## SrTiO₃ in the perovskite structure with 1 Ba and 1 Hf substituting for Sr and Ti, respectively, per 8 f.u., one quasi-random cell, stress-free, space group R3, pseudocubic axes a ≤ b ≤ c
GGA-PBEsol results
remark: not checked against measurements; the cell is polar, so this may be a frozen ferroelectric's response; omits the quantum motion that keeps real SrTiO3 non-polar; includes local shifts around the defects
ionic polarisation (point-charge model, formal valences): 17.7 μC cm⁻²

## perovskite polymorph of KNbO₃, (110) film, biaxial ε∥ = +2%, SG Cm, pc axes a ≤ b
LDA results
remark: not checked against measurements; functionals give different space groups; the cell is polar, so this may be a frozen ferroelectric's response; one mode may be slightly unstable
ionic polarisation (point-charge model, formal valences): 24.9 μC cm⁻²

## perovskite SrZrO₃ with 2 substitutional Er_Zr and 1 V_O in 8 formula units, lowest-energy configuration found, zero stress, space group Pm, pseudocubic axes with a ≤ b ≤ c
GGA-PBEsol results
remark: not checked against measurements; the cell is polar, so this may be a frozen ferroelectric's response; includes local shifts around the defects
ionic polarisation (point-charge model, formal valences): 3.2 μC cm⁻²

## Mg/Sb co-substituted anatase TiO₂ with 4 Mg and 8 Sb on the Ti sublattice per 12 f.u., most stable of the configurations considered, cell and ions relaxed without stress, Cm (No. 8), a ≤ b along the ideal anatase axes
LDA results
remark: not checked against measurements; includes local shifts around the defects
ionic polarisation (point-charge model, formal valences): 2.4 μC cm⁻²

## rutile TiO2 with 1 Er for Ti and 1 Ta for Ti in 16 formula units, lowest arrangement found, stress-free, space group Cm, the ideal rutile cell's axes a ≤ b
LDA results
remark: not checked against measurements; the rutile cell can't hold a distortion that may lower it; functionals disagree on how polar it is; the cell is polar, so this may be a frozen ferroelectric's response; undoped rutile TiO2 comes out much too soft; includes local shifts around the defects
ionic polarisation (point-charge model, formal valences): 2.5 μC cm⁻²

## BaTiO₃ in the perovskite structure with 1 Ca and 1 Zr substituting for Ba and Ti, respectively, per 8 f.u., one special quasirandom structure relaxed to zero stress, space group R3m, pseudocubic a ≤ b ≤ c
GGA-PBEsol results
remark: not checked against measurements; the cell is polar, so this may be a frozen ferroelectric's response; includes local shifts around the defects
ionic polarisation (point-charge model, formal valences): 24.5 μC cm⁻²

## (101)-oriented TiO₂/HfO₂ superlattice in the rutile structure, cation planes per layer: 1/3, stress: zero, SG Pc, axes: ideal rutile
r²SCAN+rVV10 results
remark: not checked against measurements; the cell is polar, so this may be a frozen ferroelectric's response; undoped rutile TiO2 comes out much too soft
ionic polarisation (point-charge model, formal valences): 8.2 μC cm⁻²

## BaTiO₃ in the perovskite structure with 2 Sr and 2 Hf substituting for Ba and Ti, respectively, per 8 f.u., a single stress-free quasirandom cell with Cm symmetry, pseudocubic lattice constants a ≤ b ≤ c
GGA-PBEsol results
remark: not checked against measurements; the cell is polar, so this may be a frozen ferroelectric's response; includes local shifts around the defects
ionic polarisation (point-charge model, formal valences): 21.7 μC cm⁻²